| compound | space group | theory | average DOS within approximately ±0.4 eV of the Fermi level [states/eV per atom] |
|---|---|---|---|
| Ti4AlN5 | R-3m | DFT (r2SCAN) | 0.312 |